Computed values

bare Mo(110) surface, band of the bend of SiH bonded to three Mo (the lower in wavenumber of 2 such; 2 modes per cell) at the reacting site after the step Si2H6 → SiH3* + SiH3*, cell area 1.1 nm² by rev-vdW-DF2 (remark: such values missed their lab check in r2SCAN+rVV10; the product may have lower forms) => harmonic wavenumber (intensity-weighted mean) 515 cm-1
MgO in Fm-3m, B on Mg's site next to B on Mg's site, charge +2, Ci symmetry, local vibrational mode: the highest of 8, shared by the defect's B and B by PBEsol at r2SCAN's lattice (remark: its lab check passed, but had no case like this) => harmonic wavenumber 1202 cm-1
SiO2(101) (α-cristobalite, 4.9 single silanols/nm²), band of the Si-O stretch of OH bonded to Si (mixed with the motion of the slab's own bonds; bend of OH bonded to Si; 2 modes per cell) at the reacting site before the step O-SiMe3* + GaMe3 → O-GaMe2* + SiMe4 (earlier: SiMe3(NMe2) binds at O-H and loses NMe2 as HNMe2), cell area 1.6 nm² by rev-vdW-DF2 (remark: such values missed their lab check in r2SCAN+rVV10) => harmonic wavenumber (intensity-weighted mean) 948 cm-1
OH-covered monoclinic HfO2(-111) (2.3 terminal OH nm⁻², 2.3 bridging OH nm⁻²), gain peak (mostly the umbrella of CH3 bonded to In) in the infrared difference spectrum (after less before, reacting groups only, field normal to the surface, 20 cm-1 line width) of the step O-H* + InMe3 → O-InMe2* + CH4, cell area 1.3 nm² by r2SCAN+rVV10 (remark: such values missed their lab check in r2SCAN+rVV10; noisy force constants; the product may have lower forms) => harmonic wavenumber 1185 cm-1
bare Si(001) slab with the (2×1) reconstruction, band of the symmetric B-H stretch of BH2 bonded to Si and Sn (one mode per cell) at the reacting site after the step BH3(g) → BH2* + H* (at the two atoms of one dimer (bare Si and bare Sn)), cell area 2.4 nm² by DFT-PBEsol (remark: the product may have lower forms) => harmonic wavenumber 2437 cm-1
hydroxylated (0001) surface of α-Al2O3 at a bridging OH coverage of 15.3 nm⁻², band of the bend of OH bonded to two Al and Zn (the 3rd highest in wavenumber of 3 such; 2 modes per cell) at the reacting site after the step O-SiMe3* + ZnEt2 → O-ZnEt* + SiMe3Et (earlier: SiMe3(NMe2) binds at O-H and loses NMe2 as HNMe2), cell area 1.4 nm² by rev-vdW-DF2 (remark: such values missed their lab check in r2SCAN+rVV10; the product may have lower forms) => harmonic wavenumber (intensity-weighted mean) 863 cm-1
(2×2)-O/Ru(0001), 0.25 ML in hcp hollow sites, band of the antisymmetric Ru-C stretch of CH bonded to two C and Ru (mixed with the skeletal bend at CH bonded to two C and Ru; the higher in wavenumber of 2 such; one mode per cell) at the reacting site after the step RuCp2 → C10H9Ru* + H* (RuCp2 dissociates at a C-H bond of a ring), cell area 1.0 nm² by DFT-PBEsol (remark: such values missed their lab check in r2SCAN+rVV10; the product may have lower forms) => harmonic wavenumber 469 cm-1
β-Si3N4(0001) with 6.0 NH2 and 6.0 NH per nm², band of the N-H stretch of hydrogen-bonded NH bonded to two Si (one mode per cell) at the reacting site after the step N-HfCl(NH2)2* + NH3 → N-Hf(NH2)3* + HCl (earlier: HfCl4 binds at N-H and loses Cl as HCl, then NH3 replaces the grafted group's Cl with NH2, releasing HCl (twice)), 1.5 nm² cell by rev-vdW-DF2 (remark: such values missed their lab check in r2SCAN+rVV10; the product may have lower forms) => harmonic wavenumber 3202 cm-1
OH-terminated amorphous InGaZnO4 (6.9 OH nm⁻²), gain peak (mostly the symmetric C-H stretch of CH2 bonded to C and O) in the infrared difference spectrum (after less before, reacting groups only, field normal to the surface, 20 cm-1 line width) of the step O-H* + Si(OEt)4 → O-Si(OEt)3* + EtOH, cell area 1.2 nm² by r2SCAN+rVV10 (remark: such values missed their lab check in r2SCAN+rVV10; one small patch, and a learned potential made the glass; the product may have lower forms) => harmonic wavenumber 3009 cm-1
wurtzite gallium(III) nitride in No. 186, complex of P substituting for N and P substituting for N, charge 0, Cs symmetry, local vibrational mode: the highest of 4, mainly a stretch of Ga-P, in a phonon gap by RPBE at r2SCAN's lattice (remark: its lab check passed, but had no case like this) => harmonic wavenumber 488 cm-1